First-principles data

ordered AuBr0.5I0.5 (No. 101)
functional: HSE06+D3(BJ)
remark: doubtful: it relaxed to a cell whose proportions differ from the given one's by over 8%
calculated Eg^dir: 2.621 eV

CdI2-type HfSe2, at 3 gigapascals
functional: r2SCAN+D3(BJ)
remark: without LO-TO splitting
highest optical phonon frequency at Γ: 230 cm⁻¹